Calculated properties

According to HSE06 ΔSCF on r2SCAN+rVV10 geometries, a surface Al atom (bonded to 3 O, and to O of the adsorbate; 0.3 Å above the adsorbate-free surface's top heavy atom) beside intact adsorbed HCOOH on bare, unpassivated (0001) surface of the α polymorph of Al2O3 (surface concentration Γ = 0.73 nm⁻²) (remark: at best metastable, as a reacted form is lower) has an E_B(Al 2p3/2) − E_B(substrate Al 2p3/2) of 0.02 eV.